At the HSE06 on r²SCAN geometries level, an In atom (neighbours O at 2.08, 2.16, 2.21, 2.25, 2.25 and 2.35 Å; nearest metal Ga at 3.09 Å; 4.0 Å from the defect) at an O vacancy with one H 2.1 Å away (charge 0; as H on metal; the missing O was bonded to 2 In and 1 Zn; the metals nearest to the vacant site are In at 2.1 Å, In at 2.1 Å, Zn at 2.4 Å, Zn at 3.6 Å and Zn at 3.6 Å) in low-density amorphous InGaZnO4 (5.53 g/cm³) (remark: a learned potential made the glass; the structure isn't a minimum in HSE06; it may ionize in a larger cell; this form is never the stable one in HSE06) shows a net s spin on the atom (in its PAW sphere) of 0.002 electrons, a net p spin on the atom (in its PAW sphere) of -0.001 electrons and a net d spin on the atom (in its PAW sphere) of 0.000 electrons.